Calculated properties

Within r2SCAN, iron in R-3m is found to have a nearest neighbours (Fe–Fe) of 2.54 Å.